Computed values

compound  space group  system  observed  functional  remark  result
cubic perovskite calcium ferrate(IV)  Pm-3m  -  -  rSCAN  -  net moment 0.73 μB per atom
Co3HfB  Pm-3m  -  -  DFT (PBEsol)  -  shear modulus (Hill average) 114.7 GPa; Young's modulus (Hill average) 296.4 GPa; elastic constant C11 465.5 GPa; elastic constant C12 124.2 GPa; elastic constant C44 87.45 GPa; Poisson's ratio (Hill average) 0.292
In2GaPSb2  Cm  -  -  r²SCAN0+SOC  -  volume 29.0 Å³ per atom
Cu3N  Pm-3m  +2.4% biaxial strain in the (110) plane  unstrained Cu3N (anti-ReO3, Pm-3m): optical gap = 1.92 eV (UV-vis absorption)  HISS  -  calculated band gap 1.19 eV
Li3TaSe4  P-43m  -  -  hybrid DFT (HSE06)  -  calculated smallest direct gap 3.853 eV
MgPbSrO2ICl  Cm  -  -  MACE-MPA-0 (machine-learned potential)  -  lowest optical phonon at the zone centre (negative if imaginary) 46.42 cm⁻¹
HgK2SiS3Se  Cm  -  -  PBEsol+D3  -  volume 25.4 Å³ per atom
CdCu2GeSe2S2  P1  -  -  hybrid DFT (HSE06)  without LO-TO splitting  top optical phonon 360 cm⁻¹
AlBa3N3  P63/m  -  -  DFT (r2SCAN)  without LO-TO splitting  top optical phonon 700 cm⁻¹
RhHf2  P-3m1  -  -  DFT (PBEsol)  -  density 14.23 g/cm³; mean distance to the nearest neighbour 2.785 Å; lattice constant a 4.669 Å; lattice constant c 5.683 Å; mean distance from the Rh site to its 14 nearest neighbours 3.036 Å
Ga2BeSiN4  I-42m  -  -  SevenNet-0 (machine-learned potential)  -  energy of formation -0.86 eV per atom
ordered Mg0.75Zn0.25Se0.5Te0.5  Amm2  -  -  DFT (r2SCAN)  -  energy of formation -1.09 eV per atom